Simulation summary

r2SCAN+rVV10 run on hexagonal MgCuP [P-62m] finished: calculated VBM–CBM gap = 0.00 eV
DD-RSH-CAM run on monoclinic KGeH3 [P21/m] finished: calculated VBM–CBM gap = 4.20 eV
HSE12s+SOC run on orthorhombic Ti3Zn2Ga(100) surface [Cmmm], 7.9 Å thick film finished: calculated VBM–CBM gap = 0.00 eV
LAK run on Tl2SnF2Cl4 [C2/m] finished: calculated VBM–CBM gap = 3.50 eV